Computed values

formula, system, method, remark, result
the reaction CH2CHC* → CHCHC* + H* on Mo(110), -, RPBE//rev-vdW-DF2, -, transition-state energy relative to the adsorbed reactant 0.44 eV
amorphous In-Ga-Zn oxide (In:Ga:Zn = 3:1:2), "O atom (neighbours Ga at 1.90 Å (which has 4 O), Zn at 1.96 Å (3 O), Zn at 2.08 Å (4 O), In at 2.26 Å (5 O); 2.98 Å from the defect) at an O vacancy (charge +2; the missing O was bonded to 1 In and 2 Zn; nearest metals Zn at 2.2 Å, In at 2.6 Å, Zn at 2.9 Å, Zn at 3.2 Å and In at 3.2 Å), 1 eV broadening, energy scale calibrated to ZnO's measured peak", r2SCAN with a full core hole, not checked against measurements; a learned potential made the glass, O K-edge absorption cross section at the 1st of 2 peaks 1.24 Mb; O K-edge XAS peak cross-section (peak 2 of 2) 0.95 Mb
a-Al2O3 slab with 7.2 surface OH per nm², "reaction Hf(MeCp)2Me2 → Hf(MeCp)2Me* + Me* (Hf(MeCp)2Me2 = dimethylbis(methylcyclopentadienyl)hafnium), in-plane cell area 2.22 nm²", r2SCAN+rVV10, this method missed its lab check on barriers; a lower path may exist; includes a surface proton's move; one patch of a glass that a learned potential made; the slab has a lower form, barrier height measured from the adsorbed state 1.02 eV
a parallel bilayer of WS2 on MoS2 with its upper layer shifted 7/12 of the cell's long diagonal from AbA AbA stacking, "sites lettered from the bottom, anions in capitals, strained to a common lattice, AbA BcB is at 1/3", r2SCAN+rVV10, not checked against measurements, E − E(AbA BcB) 7.33 meV per unit cell; van der Waals gap (distance between facing atomic planes) 3.180 Å; electrostatic potential step Δφ across the slab (vacuum above minus below) 63.8 mV